| crystal | symmetry | theory | result |
|---|---|---|---|
| TiMoN2 | P-6 | PET-OMat-S (machine-learned potential) | elastic constant C44 141.2 GPa |
| Ni4Pd8PtCo3 | R3m, rhombohedral | MACE-MPA-0 (machine-learned potential) | elastic constant C44 60.23 GPa; highest zone-centre vibration of the computed cell 260.1 cm⁻¹ |